compound & case & theory & remark & result \\
\hline
gallium nitride (GaN) & germanium at the nitrogen position ($\mathrm{Ge_{N}}$), charge +1, spin 1, about C3v symmetry, nucleus: Ga with 3 N at 1.94 Å and 1 Ge at 2.26 Å, 2.26 Å from the atom with the most spin & DD-PBE0 on HSE06 geometries & - & ⁶⁹Ga nuclear quadrupole coupling eQV_zz/h -1.56 MHz; Voronoi atomic spin population ρ 0.000 electrons \\
β-gallium oxide & vacant gallium site ($\mathrm{Va_{Ga}}$), charge +2, spin 3/2, on the Ga site with 4 O at a mean 1.84 Å, about C1 symmetry, nucleus: Ga with 6 O at 1.90 to 2.11 Å, 1.98 Å from the atom with the most spin & HSE06 hybrid DFT & a lower, rearranged state exists; the state is in doubt; the ground state is unsure & ⁶⁹Ga nuclear quadrupole coupling eQV_zz/h 17.8 MHz; EFG asymmetry parameter η 0.18; Voronoi atomic spin population ρ -0.007 electrons; s-projected spin magnetization within the atom's PAW sphere -0.005 electrons; N$_p$↑ − N$_p$↓ in the atom's PAW sphere -0.008 electrons; integrated d spin density inside the atomic PAW sphere 0.001 electrons \\